Calculations on a (111)-oriented SrTiO3/CaZrO3 perovskite superlattice (alternating 3 and 1 cation planes, zero stress) with r²SCAN+rVV10 (remark: not checked against measurements) yield a ΔE vs. 0.75 SrTiO3 (perovskite) + 0.25 CaZrO3 (perovskite) of 108.4 meV per formula unit.